the Si(NH2)2F-NHSiH3 + H2O reaction in aqueous solution (Si–N cleavage, silicon nitride cluster model) (3 additional explicit water molecules, pure water, associative mechanism) was studied in ωB97M-V/SMD//B3LYP-D4 (remark: this method missed its lab check; ωB97M-V's Si-N barriers are far below those from measured etch rates), where its gas-phase electronic term ΔE‡_gas of the Gibbs energy of activation at 25 °C equals 8.7 kJ/mol, its continuum solvation component of the Gibbs free energy barrier at 25 °C equals -4.4 kJ/mol, its zero-point vibrational energy (ZPVE) contribution to the Gibbs energy of activation at 25 °C equals 6.4 kJ/mol, its thermal enthalpy contribution to the Gibbs free energy of activation at 25 °C equals -9.0 kJ/mol and its −TΔS‡ at 25 °C equals 62.6 kJ/mol.
Within ωB97M-V/SMD//B3LYP-D4, the Ge-H cleavage reaction between the HF2⁻ anion and SiGe in aqueous media (cluster model: Ge(GeH3)2(SiH3)-H) (reactants plus 3 explicit H2O, etchant conc. 1 M, direct non-adduct route) (remark: this method missed its lab check; ωB97M-V's barriers for Ge and SiGe are far above those from measured etch rates) is found to have a gas-phase electronic term ΔE‡_gas of the Gibbs energy of activation at 25 °C of 35.4 kJ/mol, a continuum solvation component of the Gibbs free energy barrier at 25 °C of 45.1 kJ/mol, a zero-point vibrational energy (ZPVE) contribution to the Gibbs energy of activation at 25 °C of -0.4 kJ/mol, a thermal enthalpy contribution to the Gibbs free energy of activation at 25 °C of 2.3 kJ/mol and a −TΔS‡ at 25 °C of 51.9 kJ/mol.
Within ωB97M-V/SMD//B3LYP-D4, the hydrolytic cleavage of Si(CH3)2(OH)-OSiH3 (model cluster for low-k SiOCH) at its Si–O bond with the aid of H3PO4 in aqueous medium (3 additional explicit water molecules, 1 M etchant, associative mechanism) (remark: this method missed its lab check) is found to have a gas-phase electronic term ΔE‡_gas of the Gibbs energy of activation at 25 °C of -2.6 kJ/mol, a continuum solvation component of the Gibbs free energy barrier at 25 °C of 34.2 kJ/mol, a zero-point vibrational energy (ZPVE) contribution to the Gibbs energy of activation at 25 °C of 7.1 kJ/mol, a thermal enthalpy contribution to the Gibbs free energy of activation at 25 °C of -4.1 kJ/mol and a −TΔS‡ at 25 °C of 65.2 kJ/mol.
the aqueous cleavage of the Si-Ge bond of SiH(SiH3)2-GeH3 (a cluster model of SiGe) by HF2⁻ (3 further explicit waters, etchant at 1 mol/L, associative path) was studied in ωB97M-V/SMD//B3LYP-D4 (remark: this method missed its lab check; a lower path may exist; ωB97M-V's barriers for Ge and SiGe are far above those from measured etch rates), where its gas-phase electronic term ΔE‡_gas of the Gibbs energy of activation at 25 °C equals 10.7 kJ/mol, its continuum solvation component of the Gibbs free energy barrier at 25 °C equals 55.1 kJ/mol, its zero-point vibrational energy (ZPVE) contribution to the Gibbs energy of activation at 25 °C equals -6.2 kJ/mol, its thermal enthalpy contribution to the Gibbs free energy of activation at 25 °C equals 1.5 kJ/mol and its −TΔS‡ at 25 °C equals 50.6 kJ/mol.
the breaking of the Si-Ge bond in a cluster model of SiGe, SiH(GeH3)F-GeH3, on reaction with HF2⁻ in the aqueous phase (3 additional explicit water molecules, 1 M etchant, associative mechanism) was studied in ωB97M-V/SMD//B3LYP-D4 (remark: this method missed its lab check; rough, as its top isn't a saddle; B3LYP-D4 and ωB97M-V disagree, so the saddle may be misplaced; ωB97M-V's barriers for Ge and SiGe are far above those from measured etch rates), where its gas-phase electronic term ΔE‡_gas of the Gibbs energy of activation at 25 °C equals -56.2 kJ/mol, its continuum solvation component of the Gibbs free energy barrier at 25 °C equals 47.6 kJ/mol, its zero-point vibrational energy (ZPVE) contribution to the Gibbs energy of activation at 25 °C equals 2.3 kJ/mol, its thermal enthalpy contribution to the Gibbs free energy of activation at 25 °C equals 1.5 kJ/mol and its −TΔS‡ at 25 °C equals 50.9 kJ/mol.
the aqueous cleavage of the Si-O bond of SiF-O at a corner of the cage Si4O6, whose other corners bear H (a cluster model of SiO2) by OH⁻ (3 further explicit waters, etchant at 1 mol/L, associative path) was studied in ωB97M-V/SMD//B3LYP-D4 (remark: this method missed its lab check), where its gas-phase electronic term ΔE‡_gas of the Gibbs energy of activation at 25 °C equals -42.5 kJ/mol, its continuum solvation component of the Gibbs free energy barrier at 25 °C equals 21.2 kJ/mol, its zero-point vibrational energy (ZPVE) contribution to the Gibbs energy of activation at 25 °C equals 7.0 kJ/mol, its thermal enthalpy contribution to the Gibbs free energy of activation at 25 °C equals 0.0 kJ/mol and its −TΔS‡ at 25 °C equals 53.0 kJ/mol.
the reaction of Si(OH)2F–OSi(OH)3 (model compound for SiO2) with HF and the H3O⁺ ion that cleaves the Si–O linkage in water (3 extra explicit H2O, [preassociated etchant] = 1 M, associative mechanism) was studied in ωB97M-V/SMD//B3LYP-D4 (remark: this method missed its lab check), where its gas-phase electronic term ΔE‡_gas of the Gibbs energy of activation at 25 °C equals -75.3 kJ/mol, its continuum solvation component of the Gibbs free energy barrier at 25 °C equals 37.8 kJ/mol, its zero-point vibrational energy (ZPVE) contribution to the Gibbs energy of activation at 25 °C equals 16.6 kJ/mol, its thermal enthalpy contribution to the Gibbs free energy of activation at 25 °C equals -4.4 kJ/mol and its −TΔS‡ at 25 °C equals 64.7 kJ/mol.
the breaking of the Si-O bond in a cluster model of SiO2, Si(OSiH3)(OH)2-OSiH3, on reaction with H2F3⁻ in the aqueous phase (3 additional explicit water molecules, 1 M etchant, associative mechanism) was studied in ωB97M-V/SMD//B3LYP-D4 (remark: this method missed its lab check), where its gas-phase electronic term ΔE‡_gas of the Gibbs energy of activation at 25 °C equals -103.5 kJ/mol, its continuum solvation component of the Gibbs free energy barrier at 25 °C equals 70.5 kJ/mol, its zero-point vibrational energy (ZPVE) contribution to the Gibbs energy of activation at 25 °C equals 16.3 kJ/mol, its thermal enthalpy contribution to the Gibbs free energy of activation at 25 °C equals -5.0 kJ/mol and its −TΔS‡ at 25 °C equals 70.1 kJ/mol.
Within ωB97M-V/SMD//B3LYP-D4, the aqueous cleavage of the Si-O bond of Si(OH)3-OAs(OH)2 (a cluster model of arsenic-doped oxide) by water (helped by H3PO4) (3 additional explicit water molecules, 1 M etchant, associative mechanism) (remark: this method missed its lab check) is found to have a gas-phase electronic term ΔE‡_gas of the Gibbs energy of activation at 25 °C of -65.8 kJ/mol, a continuum solvation component of the Gibbs free energy barrier at 25 °C of 66.6 kJ/mol, a zero-point vibrational energy (ZPVE) contribution to the Gibbs energy of activation at 25 °C of 10.1 kJ/mol, a thermal enthalpy contribution to the Gibbs free energy of activation at 25 °C of -5.4 kJ/mol and a −TΔS‡ at 25 °C of 68.2 kJ/mol.
Within ωB97M-V/SMD//B3LYP-D4, the reaction of TaO(OH)2–OTaO(OH)2 (model compound for Ta2O5) with HF and the H3O⁺ ion that cleaves the Ta–O linkage in water (reactants plus 3 explicit H2O, preformed etchant complex conc. 1 M, incoming group attaches to the metal first) (remark: this method missed its lab check; the metal has fewer neighbors than in many solids, so may react far more easily than its film; the metal may hold too few waters; ωB97M-V's barriers on metals are below measured ones; forms with a further bridge, which can be much lower, were left out) is found to have a gas-phase electronic term ΔE‡_gas of the Gibbs energy of activation at 25 °C of 85.3 kJ/mol, a continuum solvation component of the Gibbs free energy barrier at 25 °C of -14.9 kJ/mol, a zero-point vibrational energy (ZPVE) contribution to the Gibbs energy of activation at 25 °C of -0.7 kJ/mol, a thermal enthalpy contribution to the Gibbs free energy of activation at 25 °C of -2.8 kJ/mol and a −TΔS‡ at 25 °C of 4.1 kJ/mol.
the aqueous cleavage of the Si-H bond of Si(OSiH3)(SiH3)(OH)-H (a cluster model of silicon with oxygen) by water (3 additional explicit water molecules, pure water, associative mechanism) was studied in ωB97M-V/SMD//B3LYP-D4 (remark: this method missed its lab check), where its gas-phase electronic term ΔE‡_gas of the Gibbs energy of activation at 25 °C equals 35.5 kJ/mol, its continuum solvation component of the Gibbs free energy barrier at 25 °C equals 12.4 kJ/mol, its zero-point vibrational energy (ZPVE) contribution to the Gibbs energy of activation at 25 °C equals -2.1 kJ/mol, its thermal enthalpy contribution to the Gibbs free energy of activation at 25 °C equals -4.0 kJ/mol and its −TΔS‡ at 25 °C equals 51.8 kJ/mol.
Within ωB97M-V/SMD//B3LYP-D4, the neutral hydrolysis of the Si–H bond of SiGe in aqueous media (cluster model: Si(GeH3)(OH)2–H) (3 additional explicit water molecules, pure water, associative mechanism) (remark: this method missed its lab check) is found to have a gas-phase electronic term ΔE‡_gas of the Gibbs energy of activation at 25 °C of 38.4 kJ/mol, a continuum solvation component of the Gibbs free energy barrier at 25 °C of 17.3 kJ/mol, a zero-point vibrational energy (ZPVE) contribution to the Gibbs energy of activation at 25 °C of -1.4 kJ/mol, a thermal enthalpy contribution to the Gibbs free energy of activation at 25 °C of -3.6 kJ/mol and a −TΔS‡ at 25 °C of 49.9 kJ/mol.
Within ωB97M-V/SMD//B3LYP-D4, HO2⁻-mediated Ge–H bond oxidation of the SiGe model cluster Ge(SiH3)3–H in aqueous solution (oxidation by a one-step mechanism, 1 mol dm⁻³ etchant, 3 explicit water molecules added) (remark: this method missed its lab check; probably too high, as this functional overestimates saddles with a long O-O bond; ωB97M-V's barriers for Ge and SiGe are far above those from measured etch rates) is found to have a gas-phase electronic term ΔE‡_gas of the Gibbs energy of activation at 25 °C of 37.8 kJ/mol, a continuum solvation component of the Gibbs free energy barrier at 25 °C of 46.4 kJ/mol, a zero-point vibrational energy (ZPVE) contribution to the Gibbs energy of activation at 25 °C of -5.3 kJ/mol, a thermal enthalpy contribution to the Gibbs free energy of activation at 25 °C of 3.8 kJ/mol and a −TΔS‡ at 25 °C of 43.7 kJ/mol.
Within ωB97M-V/SMD//B3LYP-D4, the hydrolytic cleavage of the Si–N bond of Si(NH2)2-NH in the cyclic silicon nitride cluster Si(NH2)2NH(SiH2NH) by aqueous acid (H3O⁺) (3 additional explicit water molecules, 1 M etchant, associative mechanism) (remark: this method missed its lab check; probably overstates the barrier, as another protonated group would leave first; ωB97M-V's Si-N barriers are far below those from measured etch rates) is found to have a gas-phase electronic term ΔE‡_gas of the Gibbs energy of activation at 25 °C of 35.3 kJ/mol, a continuum solvation component of the Gibbs free energy barrier at 25 °C of -4.2 kJ/mol, a zero-point vibrational energy (ZPVE) contribution to the Gibbs energy of activation at 25 °C of -10.7 kJ/mol, a thermal enthalpy contribution to the Gibbs free energy of activation at 25 °C of -3.1 kJ/mol and a −TΔS‡ at 25 °C of 5.8 kJ/mol.
Within ωB97M-V/SMD//B3LYP-D4, Hf–O bond scission in Hf(OH)3-OHf(OH)3, a molecular model of HfO2, via acidic hydrolysis with H3O⁺ in water (extra explicit H2O: 3, etchant: 1 mol/L, reaction type: hydrolysis) (remark: this method missed its lab check; the metal has fewer neighbors than in many solids, so may react far more easily than its film; the metal may hold too few waters; ωB97M-V's barriers on metals are below measured ones; forms with a further bridge, which can be much lower, were left out) is found to have a gas-phase electronic term ΔE‡_gas of the Gibbs energy of activation at 25 °C of 56.2 kJ/mol, a continuum solvation component of the Gibbs free energy barrier at 25 °C of 4.9 kJ/mol, a zero-point vibrational energy (ZPVE) contribution to the Gibbs energy of activation at 25 °C of 1.9 kJ/mol, a thermal enthalpy contribution to the Gibbs free energy of activation at 25 °C of -5.7 kJ/mol and a −TΔS‡ at 25 °C of 12.2 kJ/mol.
Within ωB97M-V/SMD//B3LYP-D4, the aqueous cleavage of the Si-N bond of Si(NH2)3-N(SiH3)2 (a cluster model of silicon nitride) by HO2⁻ (keeping its O-O bond) (3 further explicit waters, etchant at 1 mol/L, associative path) (remark: this method missed its lab check; ωB97M-V's Si-N barriers are far below those from measured etch rates) is found to have a gas-phase electronic term ΔE‡_gas of the Gibbs energy of activation at 25 °C of -69.2 kJ/mol, a continuum solvation component of the Gibbs free energy barrier at 25 °C of 68.6 kJ/mol, a zero-point vibrational energy (ZPVE) contribution to the Gibbs energy of activation at 25 °C of 15.2 kJ/mol, a thermal enthalpy contribution to the Gibbs free energy of activation at 25 °C of -4.7 kJ/mol and a −TΔS‡ at 25 °C of 63.0 kJ/mol.